Calculated properties

- caesium metavanadate (CsVO3) [Pbcm, No. 57], temperature: 300: Boltzmann equation in the hybrid HSE06 (remark: relaxed again to a b axis 8% longer than its try's) mean width of the phonons, as a share of their frequency, in HSE06 at 300 K 52.8 %
- calcium metaborate (CaB2O4) [C2/c, No. 15], temperature: 300: Boltzmann equation in the hybrid HSE06 mean width of the phonons, as a share of their frequency, in HSE06 at 300 K 4.0 %, share of the lattice thermal conductivity that is tunnelling between modes at 300 K by the Boltzmann equation in HSE06 17.84 %
- HgCuKSiTe4 [P3_1, No. 144], temperature: 300: Boltzmann equation in the hybrid HSE06 mean width of the phonons, as a share of their frequency, in HSE06 at 300 K 9.5 %
- vanadium(V) oxide (V2O5) [P4_2/m, No. 84], temperature: 300: Boltzmann equation in the hybrid HSE06 mean width of the phonons, as a share of their frequency, in HSE06 at 300 K 11.9 %
- PtVO4 (platinum vanadium oxide) [C2/m, No. 12], temperature: 300: Boltzmann equation in the hybrid HSE06 mean width of the phonons, as a share of their frequency, in HSE06 at 300 K 1.1 %, share of the lattice thermal conductivity that is tunnelling between modes at 300 K by the Boltzmann equation in HSE06 0.66 %
- La2BiV3O12 (lanthanum bismuth vanadium oxide) [C2/c, No. 15], temperature: 300: Boltzmann equation in the hybrid HSE06 mean width of the phonons, as a share of their frequency, in HSE06 at 300 K 9.3 %
- PtCo6TiHf6CaSb7As [R3m, No. 160], temperature: 300: Boltzmann equation in the hybrid HSE06 mean width of the phonons, as a share of their frequency, in HSE06 at 300 K 0.5 %, share of the lattice thermal conductivity that is tunnelling between modes at 300 K by the Boltzmann equation in HSE06 3.08 %
- BeZn8As6 (beryllium zinc arsenide) [P-1, No. 2], temperature: 300: Boltzmann equation in the hybrid HSE06 mean width of the phonons, as a share of their frequency, in HSE06 at 300 K 8.2 %
- VBO4 [I-4, No. 82], temperature: 300: Boltzmann equation in the hybrid HSE06 mean width of the phonons, as a share of their frequency, in HSE06 at 300 K 17.1 %
- CrF2 [P21/c], temperature: 300: Boltzmann equation in the hybrid HSE06 mean width of the phonons, as a share of their frequency, in HSE06 at 300 K 2.9 %, share of the lattice thermal conductivity that is tunnelling between modes at 300 K by the Boltzmann equation in HSE06 5.44 %
- LiCuO2 (lithium copper oxide) [C2/m, No. 12], temperature: 300: Boltzmann equation in the hybrid HSE06 mean width of the phonons, as a share of their frequency, in HSE06 at 300 K 9.0 %
- pyrochlore V2Lu2O7, temperature: 300: Boltzmann equation in the hybrid HSE06 mean width of the phonons, as a share of their frequency, in HSE06 at 300 K 18.0 %
- SrFe2O4 (strontium iron oxide) [P2_1, No. 4], temperature: 300: Boltzmann equation in the hybrid HSE06 mean width of the phonons, as a share of their frequency, in HSE06 at 300 K 3.5 %, share of the lattice thermal conductivity that is tunnelling between modes in HSE06 at 300 K 28 %
- copper niobate (CuNb2O6) [I222, No. 23], temperature: 300: Boltzmann equation in the hybrid HSE06 mean width of the phonons, as a share of their frequency, in HSE06 at 300 K 2.0 %, share of the lattice thermal conductivity that is tunnelling between modes at 300 K by the Boltzmann equation in HSE06 9.37 %
- Ru2Ni2La2PbSrO12 [R3, No. 146], temperature: 300: Boltzmann equation in the hybrid HSE06 mean width of the phonons, as a share of their frequency, in HSE06 at 300 K 5.7 %, share of the lattice thermal conductivity that is tunnelling between modes in HSE06 at 300 K 51 %
- wadeite-type TiTl2Si3O9, temperature: 300: Boltzmann equation in the hybrid HSE06 mean width of the phonons, as a share of their frequency, in HSE06 at 300 K 10.1 %
- V6BiLuLa4O24 [I-4m2, No. 119]: Boltzmann equation in the hybrid HSE06 mean width of the phonons, as a share of their frequency, in HSE06 at 300 K 9.6 %
- Ga3Al3O8 (gallium aluminum oxide) [Cm, No. 8], temperature: 300: Boltzmann equation in the hybrid HSE06 mean width of the phonons, as a share of their frequency, in HSE06 at 300 K 1.7 %, share of the lattice thermal conductivity that is tunnelling between modes at 300 K by the Boltzmann equation in HSE06 12.96 %
- BaAgCuSiTe4 [I-4]: Boltzmann equation in the hybrid HSE06 mean width of the phonons, as a share of their frequency, in HSE06 at 300 K 11.3 %
- Sc3TaO7 (scandium tantalum oxide) [C2/m, No. 12], temperature: 300: Boltzmann equation in the hybrid HSE06 mean width of the phonons, as a share of their frequency, in HSE06 at 300 K 1.7 %, share of the lattice thermal conductivity that is tunnelling between modes at 300 K by the Boltzmann equation in HSE06 6.92 %
- HoCu3CrTi3O12 [R-3], temperature: 300: Boltzmann equation in the hybrid HSE06 mean width of the phonons, as a share of their frequency, in HSE06 at 300 K 3.2 %, share of the lattice thermal conductivity that is tunnelling between modes at 300 K by the Boltzmann equation in HSE06 28.65 %
- NiGeO3 [C2/c, No. 15], temperature: 300: Boltzmann equation in the hybrid HSE06 mean width of the phonons, as a share of their frequency, in HSE06 at 300 K 1.3 %, share of the lattice thermal conductivity that is tunnelling between modes in HSE06 at 300 K 4.00 %
- Ga2La2PbBaO8 [P-1, No. 2]: Boltzmann equation in the hybrid HSE06 mean width of the phonons, as a share of their frequency, in HSE06 at 300 K 9.4 %
- Mo2O3 [P-31c], temperature: 300: Boltzmann equation in the hybrid HSE06 (remark: relaxed again to an a axis 8% shorter than its try's) mean width of the phonons, as a share of their frequency, in HSE06 at 300 K 1.6 %, share of the lattice thermal conductivity that is tunnelling between modes at 300 K by the Boltzmann equation in HSE06 7.44 %